Crystal & Symmetry & Functional & Remark & net magnetization [μB/atom] \\
\hline
Sr2Ca3O5 & P21/m & r2SCAN meta-GGA & - & 0.00 \\
tetragonal NiZrN2 & P4/mmm & r2SCAN meta-GGA & - & 0.00 \\
monoclinic RbNdTa2O6 & Pm & r2SCAN meta-GGA & 4f moments left out & 0.00 \\
monoclinic LaMg2GaO5 & C2/m & r2SCAN meta-GGA & - & 0.00 \\
Zr6MnBi2 & P-62m & r2SCAN meta-GGA & - & 0.00 \\
triclinic Ba4Zn3Fe2Si3O16 & P1 & r2SCAN meta-GGA & - & 0.00 \\
rhombohedral Pd7Pt6Cu19 & R-3m & r2SCAN meta-GGA & - & 0.00 \\
orthorhombic OsBeSi & Pnma & r2SCAN meta-GGA & - & 0.00 \\
Fe4C & I4/mmm & r2SCAN meta-GGA & - & 2.11 \\
AgHgSiF7 & I212121 & r2SCAN meta-GGA & - & 0.00 \\
trigonal Be12Sb4O21 & P31m & r2SCAN meta-GGA & - & 0.00 \\
monoclinic K3Sr5Nb4V4O24 & C2 & r2SCAN meta-GGA & - & 0.12 \\
NaCl-type lanthanum arsenide & - & r2SCAN+rVV10 & - & 0.00 \\
trigonal Ta2Zn4N & P312 & r2SCAN meta-GGA & - & 0.00 \\
monoclinic AuInGa2O6 & C2/m & r2SCAN meta-GGA & - & 0.00 \\
triclinic La6Mg5Ti5O24 & P-1 & r2SCAN meta-GGA & - & 0.00 \\